Within r2SCAN+D3(BJ), RhY2Si2 (C2/m) (remark: doubtful: it includes the strain energy of another functional's geometry) is found to have a heat of formation of -1.07 eV atom⁻¹.

Bi4Se3SCl4 (Pm) was studied in rev-vdW-DF2, where its heat of formation equals -0.75 eV atom⁻¹.

Within DFT-PBEsol, Sr3In4Ge2 (C2/m) is found to have a heat of formation of -0.48 eV atom⁻¹.

Within r2SCAN+D4, CdInPSe (R3m) is found to have a heat of formation of -0.54 eV atom⁻¹.

Within SevenNet-l3i5 (machine-learned potential), HfZr2TiS2O6 (C2) is found to have a heat of formation of -2.62 eV atom⁻¹.

Ti5WRu6 (Immm) was studied in GAM (remark: doubtful: it includes the strain energy of another functional's geometry), where its heat of formation equals -0.54 eV atom⁻¹.

SnGe4Si (I-4m2) was studied in MS1 (remark: doubtful: it includes the strain energy of another functional's geometry), where its heat of formation equals 0.07 eV atom⁻¹.

Within SOGGA11, InSb2S4Cl (C2/m) (remark: doubtful: it includes the strain energy of another functional's geometry) is found to have a heat of formation of -0.28 eV atom⁻¹.

Within BLYP, RuOsNa2F12 (C2) (remark: doubtful: it includes the strain energy of another functional's geometry) is found to have a heat of formation of -2.27 eV atom⁻¹.

Within DFT-PBEsol, In4MnMgSe7S (Cm) is found to have a heat of formation of -0.57 eV atom⁻¹.

Within PET-OMat-S (machine-learned potential), Sn5GaMg4 (P4/mmm) is found to have a heat of formation of -0.09 eV atom⁻¹.

Within r2SCAN+D3(BJ)-ATM, AgRh2Sc3 (P4/mmm) is found to have a heat of formation of -0.83 eV atom⁻¹.

Within r2SCAN+SOC, TiZr3Hf4 (Pmn21) (remark: doubtful: it includes the strain energy of another functional's geometry) is found to have a heat of formation of 0.02 eV atom⁻¹.

Sr2GeO4 (Fddd) was studied in DFT-PBEsol, where its heat of formation equals -2.58 eV atom⁻¹.

Within MS-PBEl, Al4Si2SeS (I-4) is found to have a heat of formation of -0.35 eV atom⁻¹.

NbW2TiO8 (Cmm2) was studied in OFR2 (remark: doubtful: it includes the strain energy of another functional's geometry), where its heat of formation equals -2.42 eV atom⁻¹.

Rh2K2SeS3 (Cm) was studied in RPA@r2SCAN, where its heat of formation equals -0.92 eV atom⁻¹.

Within r2SCAN+rVV10, CdAlMo8Ge2C4 (Imm2) (remark: doubtful: it includes the strain energy of another functional's geometry) is found to have a heat of formation of -0.09 eV atom⁻¹.

Within DFT (LDA), Th2NSbO (I-4m2) (remark: doubtful: it includes the strain energy of another functional's geometry) is found to have a heat of formation of -2.46 eV atom⁻¹.

Within r2SCAN-L, Mg2CdZn2Se5 (I-4m2) (remark: doubtful: it includes the strain energy of another functional's geometry) is found to have a heat of formation of -1.00 eV atom⁻¹.

Within optB88-vdW, AlIrLa (Pnma) (remark: doubtful: it includes the strain energy of another functional's geometry) is found to have a heat of formation of -0.82 eV atom⁻¹.

A two-dimensional structure of Nb2TaHfS8 (C2/m) (1 layer) was studied in DFT (r2SCAN) (remark: doubtful: it includes the strain energy of another functional's geometry), where its heat of formation equals -1.32 eV atom⁻¹.

Within DFT (LDA), Ti6C2N (P42/mnm) (remark: doubtful: it includes the strain energy of another functional's geometry) is found to have a heat of formation of -1.00 eV atom⁻¹.

Ag2Si4Bi5As (P1) was studied in PET-OMAD-S (machine-learned potential), where its heat of formation equals 0.32 eV atom⁻¹.